We ran G0W0@r2SCAN (with r2SCAN's spin-orbit coupling added) on Bi2SnSe4 (R-3m, #166) and found that its theoretical spin-orbit-corrected G0W0 minimum direct gap is 0.29 eV and its theoretical G0W0+SOC direct–fundamental gap difference is 0.00 eV. We ran G0W0@r2SCAN (with r2SCAN's spin-orbit coupling added) on ordered In0.5Ga0.5Br2 (P2/c, #13) and found that its theoretical spin-orbit-corrected G0W0 minimum direct gap is 4.91 eV and its theoretical G0W0+SOC direct–fundamental gap difference is 0.11 eV. We ran G0W0@r2SCAN on fluoranil (P2_1/c, #14) and found that its theoretical spin-orbit-corrected G0W0 minimum direct gap is 4.38 eV and its theoretical G0W0+SOC direct–fundamental gap difference is 0.01 eV. When BiGaO3 (Pcca, #54) is calculated with G0W0@r2SCAN (with r2SCAN's spin-orbit coupling added), the theoretical spin-orbit-corrected G0W0 minimum direct gap is 3.40 eV and the theoretical G0W0+SOC direct–fundamental gap difference is 0.11 eV. When AgZn2InS4 (I-4, #82) is calculated with G0W0@r2SCAN (with r2SCAN's spin-orbit coupling added), the theoretical spin-orbit-corrected G0W0 minimum direct gap is 2.25 eV and the theoretical G0W0+SOC direct–fundamental gap difference is 0.00 eV. When α-tin monoselenide (Pnma, #62) is calculated with G0W0@r2SCAN (with r2SCAN's spin-orbit coupling added), the theoretical spin-orbit-corrected G0W0 minimum direct gap is 1.52 eV and the theoretical G0W0+SOC direct–fundamental gap difference is 0.25 eV. We ran G0W0@r2SCAN (with r2SCAN's spin-orbit coupling added) on chalcopyrite zinc silicon arsenide (I-42d, #122) and found that its theoretical spin-orbit-corrected G0W0 minimum direct gap is 1.85 eV and its theoretical G0W0+SOC direct–fundamental gap difference is 0.00 eV. We ran G0W0@r2SCAN (with r2SCAN's spin-orbit coupling added) on zinc-blende InP (F-43m) and found that its theoretical spin-orbit-corrected G0W0 minimum direct gap is 1.60 eV and its theoretical G0W0+SOC direct–fundamental gap difference is 0.00 eV. When AgHg2BSe4 (I-4, #82) is calculated with G0W0@r2SCAN (with r2SCAN's spin-orbit coupling added), the theoretical spin-orbit-corrected G0W0 minimum direct gap is 0.39 eV and the theoretical G0W0+SOC direct–fundamental gap difference is 0.00 eV. We ran G0W0@r2SCAN (with r2SCAN's spin-orbit coupling added) on Ba5Ge2N6 (P2_12_12_1, #19) and found that its theoretical spin-orbit-corrected G0W0 minimum direct gap is 2.74 eV and its theoretical G0W0+SOC direct–fundamental gap difference is 0.07 eV. When (NH4)2C4O6N8·2H2O (P-1, #2) is calculated with G0W0@r2SCAN, the theoretical spin-orbit-corrected G0W0 minimum direct gap is 4.84 eV and the theoretical G0W0+SOC direct–fundamental gap difference is 0.26 eV. When Li2ZnI4 (Pnma) is calculated with G0W0@r2SCAN (with r2SCAN's spin-orbit coupling added), the theoretical spin-orbit-corrected G0W0 minimum direct gap is 4.97 eV and the theoretical G0W0+SOC direct–fundamental gap difference is 0.00 eV. We ran G0W0@r2SCAN (with r2SCAN's spin-orbit coupling added) on matlockite (lead chlorofluoride) (P4/nmm, #129) and found that its theoretical spin-orbit-corrected G0W0 minimum direct gap is 5.14 eV and its theoretical G0W0+SOC direct–fundamental gap difference is 0.06 eV. When Sr5As2P6 (C2/m) is calculated with G0W0@r2SCAN (with r2SCAN's spin-orbit coupling added), the theoretical spin-orbit-corrected G0W0 minimum direct gap is 2.11 eV and the theoretical G0W0+SOC direct–fundamental gap difference is 0.16 eV. When BaMg2O3 (Immm, #71) is calculated with G0W0@r2SCAN (with r2SCAN's spin-orbit coupling added), the theoretical spin-orbit-corrected G0W0 minimum direct gap is 5.88 eV and the theoretical G0W0+SOC direct–fundamental gap difference is 0.24 eV. When CdAlBO4 (Pnma) is calculated with G0W0@r2SCAN (with r2SCAN's spin-orbit coupling added), the theoretical spin-orbit-corrected G0W0 minimum direct gap is 5.92 eV and the theoretical G0W0+SOC direct–fundamental gap difference is 0.11 eV. We ran G0W0@r2SCAN (with r2SCAN's spin-orbit coupling added) on ZnHfN2 (Pna2_1, #33) and found that its theoretical spin-orbit-corrected G0W0 minimum direct gap is 4.29 eV and its theoretical G0W0+SOC direct–fundamental gap difference is 0.58 eV. We ran G0W0@r2SCAN (with r2SCAN's spin-orbit coupling added) on Sr2Hf3O8 (C2/m, #12) and found that its theoretical spin-orbit-corrected G0W0 minimum direct gap is 6.95 eV and its theoretical G0W0+SOC direct–fundamental gap difference is 0.20 eV. When 3C-silicon carbide is calculated with G0W0@r2SCAN, the theoretical spin-orbit-corrected G0W0 minimum direct gap is 6.02 eV and the theoretical G0W0+SOC direct–fundamental gap difference is 3.45 eV. When BaBi2O4 (C2/m, #12) is calculated with G0W0@r2SCAN (with r2SCAN's spin-orbit coupling added), the theoretical spin-orbit-corrected G0W0 minimum direct gap is 4.05 eV and the theoretical G0W0+SOC direct–fundamental gap difference is 0.03 eV. We ran G0W0@r2SCAN (with r2SCAN's spin-orbit coupling added) on dolomite-type BaSn(BO3)2 and found that its theoretical spin-orbit-corrected G0W0 minimum direct gap is 7.11 eV and its theoretical G0W0+SOC direct–fundamental gap difference is 0.31 eV. When CdAu2GeSe2S2 (C2, #5) is calculated with G0W0@r2SCAN (with r2SCAN's spin-orbit coupling added), the theoretical spin-orbit-corrected G0W0 minimum direct gap is 2.85 eV and the theoretical G0W0+SOC direct–fundamental gap difference is 0.24 eV. We ran G0W0@r2SCAN (with r2SCAN's spin-orbit coupling added) on ordered Ga0.25Al0.75As (P-43m, #215) and found that its theoretical spin-orbit-corrected G0W0 minimum direct gap is 2.27 eV and its theoretical G0W0+SOC direct–fundamental gap difference is 0.19 eV. When C6O10N10F2 (P2_1/c, #14) is calculated with G0W0@r2SCAN, the theoretical spin-orbit-corrected G0W0 minimum direct gap is 5.48 eV and the theoretical G0W0+SOC direct–fundamental gap difference is 0.00 eV.